WV in Fd-3m / RPA@r2SCAN / E_form -0.07 eV atom⁻¹
H4 Pd1 Sr1 in Immm / PBEsol / S-wave velocity of the polycrystalline material 1.982 km/s / Debye temperature derived from elastic moduli 289.4 K